Computed values

Formula  System  Method  Remark  Result
non-crystalline In–Ga–Zn oxide with [In]:[Ga]:[Zn] = 1:2:1  O atom (bonded to 1 In and 2 Ga; 3.47 Å from the defect) at an O vacancy holding two H (charge 0; as two H on metals; the missing O was bonded to 1 In, 1 Ga and 1 Zn; nearest metals Zn at 1.8 Å, Ga at 2.1 Å, In at 2.6 Å, Ga at 3.1 Å and Ga at 3.2 Å)  r2SCAN meta-GGA  such values missed their lab check; a learned potential made the glass  ¹⁷O quadrupolar coupling constant C_Q 4.95 MHz; electric field gradient asymmetry parameter 0.17
amorphous In-Ga oxide (In:Ga = 2:1)  O atom (bonded to 3 In and 1 Ga at 2.08 to 2.15 Å), defect-free, quenched sample 8  LAK on r²SCAN geometries  such values missed their lab check; a learned potential made the glass  ¹⁷O quadrupolar coupling constant C_Q -2.46 MHz
non-crystalline In–Ga–Zn oxide with [In]:[Ga]:[Zn] = 2:1:2  O atom (bonded to 1 In, 1 Ga and 1 Zn; 2.79 Å from the defect) at an O vacancy (charge +2; the missing O was bonded to 2 In and 1 Ga; nearest metals Ga at 2.0 Å, In at 2.4 Å, In at 2.4 Å, Zn at 3.1 Å and Ga at 3.3 Å)  HSE06 on r²SCAN geometries  such values missed their lab check; a learned potential made the glass  ¹⁷O quadrupolar coupling constant C_Q 5.76 MHz
non-crystalline In-Ga oxide of metal composition In:Ga = 1:2  O atom (of a hydroxyl; neighbours Ga at 1.88 Å (which has 4 O), Ga at 1.91 Å (5 O); H at 0.984 Å; 0.98 Å from the defect) at interstitial H (charge +1; as a hydroxyl; nearest metals Ga at 2.6 Å, Ga at 2.6 Å, Ga at 2.7 Å, Ga at 3.1 Å and In at 3.3 Å)  r2SCAN meta-GGA  such values missed their lab check; a learned potential made the glass; includes a lasting rearrangement of the glass; the sign means little, as η is near 1  ¹⁷O quadrupolar coupling constant C_Q 6.46 MHz; electric field gradient asymmetry parameter 0.84
non-crystalline Ga-Zn oxide of metal composition Ga:Zn = 2:1  O atom (bonded to 2 Ga and 1 Zn; 3.58 Å from the defect) at interstitial H (charge +1; as a hydroxyl; nearest metals Ga at 2.4 Å, Ga at 2.6 Å, Zn at 2.6 Å, Ga at 2.6 Å and Zn at 3.2 Å)  HSE06 on r²SCAN geometries  such values missed their lab check; a learned potential made the glass  ¹⁷O quadrupolar coupling constant C_Q 5.28 MHz
a-InGaZnO4 cooled at a rate of 270 × 10¹² K/s  O atom (bonded to 1 In, 1 Ga and 1 Zn; 3.41 Å from the defect) at interstitial H (charge +1; as a hydroxyl; nearest metals Zn at 2.6 Å, In at 2.6 Å, In at 2.7 Å, Zn at 2.9 Å and Ga at 3.2 Å)  HSE06 on r²SCAN geometries  such values missed their lab check; a learned potential made the glass; includes a lasting rearrangement of the glass  ¹⁷O quadrupolar coupling constant C_Q 4.24 MHz
non-crystalline Ga-Zn oxide of metal composition Ga:Zn = 1:5  O atom (bonded to 2 Ga and 1 Zn; 3.02 Å from the defect) at an O vacancy holding one H (charge +1; as H on metal; the missing O was bonded to 1 Ga and 2 Zn; nearest metals Ga at 1.7 Å, Zn at 1.9 Å, Zn at 2.1 Å, Ga at 3.2 Å and Zn at 3.2 Å)  LAK on r²SCAN geometries  such values missed their lab check; a learned potential made the glass  ¹⁷O quadrupolar coupling constant C_Q 4.07 MHz
non-crystalline In-Ga oxide of metal composition In:Ga = 3:1  O atom (bonded to 4 In; 3.07 Å from the defect) at an O vacancy (charge 0; the missing O was bonded to 3 In and 1 Ga; nearest metals In at 1.5 Å, In at 2.4 Å, Ga at 2.5 Å, In at 2.6 Å and In at 2.8 Å)  r2SCAN meta-GGA  such values missed their lab check; a learned potential made the glass; it may ionize in a larger cell; includes a lasting rearrangement of the glass  ¹⁷O quadrupolar coupling constant C_Q 2.74 MHz; electric field gradient asymmetry parameter 0.52
non-crystalline In-Zn oxide of metal composition In:Zn = 1:3  O atom (bonded to 2 In and 1 Zn; 3.46 Å from the defect) at an O vacancy holding two H (charge +2; as one H on metal and a hydroxyl; the missing O was bonded to 3 In and 1 Zn; nearest metals Zn at 1.7 Å, In at 2.0 Å, In at 2.6 Å, In at 3.0 Å and In at 3.6 Å)  r2SCAN meta-GGA  such values missed their lab check; a learned potential made the glass  ¹⁷O quadrupolar coupling constant C_Q 4.65 MHz; electric field gradient asymmetry parameter 0.19
non-crystalline In–Ga–Zn oxide with [In]:[Ga]:[Zn] = 1:1:4  O atom (bonded to 1 Ga and 3 Zn at 1.88 to 2.40 Å), defect-free, melt-quenched sample 5  r²SCAN with semicore states  such values missed their lab check; a learned potential made the glass  ¹⁷O quadrupolar coupling constant C_Q 3.69 MHz
non-crystalline In-Zn oxide of metal composition In:Zn = 5:1  O atom (neighbours Zn at 2.00 Å (which has 4 O), In at 2.03 Å (5 O), In at 2.23 Å (6 O), In at 2.39 Å (6 O); 2.11 Å from the defect) at an O vacancy (charge +2; the missing O was bonded to 4 In; nearest metals In at 1.8 Å, In at 2.4 Å, In at 2.9 Å, In at 3.0 Å and Zn at 3.2 Å)  r2SCAN meta-GGA  such values missed their lab check; a learned potential made the glass  ¹⁷O quadrupolar coupling constant C_Q -1.65 MHz; electric field gradient asymmetry parameter 0.19
non-crystalline Ga-Zn oxide of metal composition Ga:Zn = 1:1  O atom (bonded to 1 Ga and 2 Zn; 2.58 Å from the defect) at interstitial H (charge -1; as H on metal; nearest metals Zn at 1.6 Å, Zn at 2.0 Å, Zn at 3.2 Å, Ga at 3.2 Å and Zn at 3.5 Å)  LAK on r²SCAN geometries  such values missed their lab check; a learned potential made the glass; usually not the lowest form at this charge  ¹⁷O quadrupolar coupling constant C_Q 4.58 MHz
amorphous In-Zn oxide (In:Zn = 1:2)  O atom (bonded to 2 In and 1 Zn at 1.96 to 2.06 Å), defect-free, quenched sample 5  r²SCAN with semicore states  such values missed their lab check; a learned potential made the glass  ¹⁷O quadrupolar coupling constant C_Q 4.26 MHz
non-crystalline In-Ga oxide of metal composition In:Ga = 1:1  O atom (bonded to 3 Ga; 3.12 Å from the defect) at an O vacancy (charge 0; the missing O was bonded to 1 In and 2 Ga; nearest metals Ga at 1.5 Å, In at 1.6 Å, Ga at 2.6 Å, Ga at 3.3 Å and In at 3.4 Å)  r2SCAN meta-GGA  such values missed their lab check; a learned potential made the glass  ¹⁷O quadrupolar coupling constant C_Q 4.64 MHz; electric field gradient asymmetry parameter 0.51
non-crystalline In-Ga oxide of metal composition In:Ga = 1:5  O atom (bonded to 1 In and 2 Ga; 3.53 Å from the defect) at interstitial H (charge -1; as a hydroxyl; nearest metals Ga at 2.2 Å, In at 2.6 Å, Ga at 2.8 Å, Ga at 2.8 Å and Ga at 3.1 Å)  HSE06 on r²SCAN geometries  such values missed their lab check; a learned potential made the glass; metals trap two of the electrons, and in HSE06 such forms are almost never as stable as charge +1; includes a lasting rearrangement of the glass; the sign means little, as η is near 1  ¹⁷O quadrupolar coupling constant C_Q -2.67 MHz
non-crystalline In–Ga–Zn oxide with [In]:[Ga]:[Zn] = 5:1:6  O atom (neighbours Ga at 1.89 Å (which has 4 O), In at 2.16 Å (4 O), In at 2.30 Å (5 O), In at 2.39 Å (5 O); 2.77 Å from the defect) at interstitial H (charge -1; as H on metal; nearest metals Zn at 1.6 Å, In at 2.0 Å, In at 3.3 Å, In at 3.3 Å and Zn at 3.4 Å)  LAK on r²SCAN geometries  such values missed their lab check; a learned potential made the glass; usually not the lowest form at this charge  ¹⁷O quadrupolar coupling constant C_Q -3.54 MHz; electric field gradient asymmetry parameter 0.77
non-crystalline Ga-Zn oxide of metal composition Ga:Zn = 1:2  O atom (bonded to 2 Ga and 1 Zn; 3.34 Å from the defect) at interstitial H (charge -1; as a hydroxyl; nearest metals Ga at 2.5 Å, Zn at 2.6 Å, Ga at 2.7 Å, Zn at 2.7 Å and Zn at 2.7 Å)  LAK on r²SCAN geometries  such values missed their lab check; a learned potential made the glass; metals trap two of the electrons, and in HSE06 such forms are almost never as stable as charge +1; the sign means little, as η is near 1  ¹⁷O quadrupolar coupling constant C_Q 4.54 MHz
non-crystalline In-Zn oxide of metal composition In:Zn = 2:1  O atom (bonded to 3 In and 1 Zn; to 3 In and 2 Zn without the defect; 3.79 Å from the defect) at interstitial H (charge +1; as a hydroxyl; nearest metals In at 2.5 Å, In at 2.6 Å, Zn at 2.7 Å, In at 2.8 Å and Zn at 2.9 Å)  r2SCAN meta-GGA  such values missed their lab check; a learned potential made the glass  ¹⁷O quadrupolar coupling constant C_Q 1.83 MHz; electric field gradient asymmetry parameter 0.58
amorphous In-Ga-Zn oxide (In:Ga:Zn = 1:1:2)  O atom (bonded to 3 In and 1 Zn; 2.90 Å from the defect) at interstitial H (charge -1; as a hydroxyl; nearest metals Zn at 2.2 Å, In at 2.4 Å, Zn at 2.4 Å, Zn at 2.7 Å and Zn at 3.0 Å)  LAK on r²SCAN geometries  such values missed their lab check; a learned potential made the glass; it may ionize in a larger cell; metals trap two of the electrons, and in HSE06 such forms are almost never as stable as charge +1  ¹⁷O quadrupolar coupling constant C_Q -2.06 MHz
non-crystalline In–Ga–Zn oxide with [In]:[Ga]:[Zn] = 2:3:1  O atom (bonded to 1 In and 2 Ga; 3.21 Å from the defect) at an O vacancy with one H 2.6 Å away (charge -1; as H on metal; the missing O was bonded to 3 In; the metals nearest to the vacant site are In at 1.5 Å, In at 2.0 Å, In at 2.3 Å, Ga at 3.1 Å and Zn at 3.2 Å)  HSE06 on r²SCAN geometries  such values missed their lab check; a learned potential made the glass; metals trap two of the electrons, and in HSE06 such forms are almost never as stable as charge +1  ¹⁷O quadrupolar coupling constant C_Q 6.09 MHz
non-crystalline In–Ga–Zn oxide with [In]:[Ga]:[Zn] = 3:1:1  O atom (bonded to 3 In and 1 Zn; 2.57 Å from the defect) at an O vacancy holding one H (charge -1; as H on metal; the missing O was bonded to 2 In and 2 Zn; nearest metals Zn at 1.8 Å, Zn at 1.9 Å, In at 2.1 Å, In at 2.6 Å and Zn at 3.7 Å)  r2SCAN meta-GGA  such values missed their lab check; a learned potential made the glass; it may ionize in a larger cell; metals trap two of the electrons, and in HSE06 such forms are almost never as stable as charge +1  ¹⁷O quadrupolar coupling constant C_Q 2.07 MHz; electric field gradient asymmetry parameter 0.49
non-crystalline Ga-Zn oxide of metal composition Ga:Zn = 5:1  O atom (of a hydroxyl; neighbours Ga at 1.92 Å (which has 4 O), Ga at 2.17 Å (5 O); H at 0.974 Å; 0.97 Å from the defect) at interstitial H (charge -1; as a hydroxyl; nearest metals Ga at 2.5 Å, Ga at 2.8 Å, Ga at 2.8 Å, Ga at 2.8 Å and Zn at 3.2 Å)  r2SCAN meta-GGA  such values missed their lab check; a learned potential made the glass; metals trap two of the electrons  ¹⁷O quadrupolar coupling constant C_Q 7.27 MHz; electric field gradient asymmetry parameter 0.73
amorphous In-Ga-Zn oxide (In:Ga:Zn = 2:1:1)  O atom (bonded to 1 In, 1 Ga and 1 Zn; to 1 In, 1 Ga and 2 Zn without the defect; 2.72 Å from the defect) at interstitial H (charge +1; as a hydroxyl; nearest metals Zn at 2.5 Å, In at 2.5 Å, Ga at 2.7 Å, In at 2.7 Å and In at 2.9 Å)  HSE06 on r²SCAN geometries  such values missed their lab check; a learned potential made the glass; includes a lasting rearrangement of the glass  ¹⁷O quadrupolar coupling constant C_Q 5.98 MHz
non-crystalline In–Ga–Zn oxide with [In]:[Ga]:[Zn] = 2:1:3  O atom (bonded to 2 In and 2 Zn; 3.03 Å from the defect) at an O vacancy (charge 0; the missing O was bonded to 2 In and 1 Zn; nearest metals Zn at 1.3 Å, In at 2.1 Å, In at 2.2 Å, Ga at 2.9 Å and Ga at 3.0 Å)  LAK on r²SCAN geometries  such values missed their lab check; a learned potential made the glass  ¹⁷O quadrupolar coupling constant C_Q 3.49 MHz